Computed values

We ran MACE-MPA-0 (machine-learned potential) on AuGaHg2Te4 (I-4, #82) and found that its lowest zone-center optical phonon frequency (negative if imaginary) is 25.28 cm-1. When ErSc2Ga4 (I4/mmm) is calculated with MACE-MPA-0 (machine-learned potential), the lowest zone-center optical phonon frequency (negative if imaginary) is -35.01 cm-1. We ran HSE06 hybrid DFT on TiPdSi (P63mc) and found that its lowest zone-center optical phonon frequency (negative if imaginary) is 117.0 cm-1. We ran DFT (PBEsol) on BeHgS4Zn2 (R3m, #160) and found that its lowest zone-center optical phonon frequency (negative if imaginary) is 27.64 cm-1.